Crystal & Space group & Case & Theory & Remark & Result \\
\hline
a free-standing (-111) film of 6 cation layers cut from monoclinic (P21/c) ZrO2 & - & bare, doped with 1 Zn for Zr and 1 O vacancy per 44 Å² cell, dopants in the middle layers & r²SCAN+rVV10 & not checked against measurements & layer-resolved mean bond-vector change on doping, cation layer 1 from either surface, face-averaged 0.06 angstrom; layer-resolved mean bond-vector change on doping, cation layer 2 from either surface, face-averaged 0.15 angstrom; layer-resolved mean bond-vector change on doping, cation layer 3 from either surface, face-averaged 0.21 angstrom \\
MgO & Fm$\bar{3}$m & Fe atom occupying a Mg lattice site (FeMg), charge +1, spin 5/2, about Oh symmetry, nucleus: O with 1 Fe at 2.05 Å and 5 Mg at 2.12 to 2.18 Å, 2.05 Å from the atom with the most spin, mean of 6 alike & r²SCAN on HSE06 geometries & in a test radical the isotropic part was over 25% off the all-electron value & ¹⁷O hyperfine coupling (A$_{xx}$ + A$_{yy}$ + A$_{zz}$)/3 -12.0 MHz; anisotropic ¹⁷O hyperfine coupling constant b (A∥ = a + 2b) -2.62 MHz \\